A 2D sheet of Sb2 Se1 Te2 (space group R3m) (3 layers) was studied in PBE+D3 (remark: doubtful), where its IP equals 4.2 eV.

The (11-20) surface of wurtzite HgTe (space group P63mc) (11.5 Å film) was studied in PBE, where its IP equals 4.9 eV. In experiments on HgTe (F-43m), the ionisation energy is 5.5 eV (photoelectric threshold).

a (11-20)-oriented Al1 As1 In2 Sb2 surface (space group P3m1) (4.4 Å film) was studied in HSE06, where its EA equals 3.4 eV.

Within LDA, a 2D sheet of Bi1 Sb1 Se3 (space group R3m) (1 layer) (remark: doubtful: it includes the strain energy of another functional's geometry) is found to have a formation energy from the elements of -0.2 eV per atom.

Si_C⁰ (site 2 of 2) in ordered Ge0.5Si0.5C (space group R3m) (28-atom cell, from the pure elements) was studied in PET-OMat-S (machine-learned potential), where its formation energy E_f equals 1.3 eV.

Within LDA, Nb1 O8 Ti2 V1 (space group P1) is found to have a length of lattice vector a of 3.764 Å, a b-axis lattice constant of 6.385 Å and a c-axis lattice parameter of 6.459 Å.

Within PBEsol, Ga1 O3 Y1 (space group R3c) is found to have a directionally averaged hole effective mass (harmonic mean) of 2.747 m₀.

Within PBE+D3(BJ), Bi_Sn in C6 Si5 Sn1 (space group Cm) (1 in 4) (remark: doubtful: it includes the strain energy of another functional's geometry) is found to have an energy of substitution of 2.9 eV.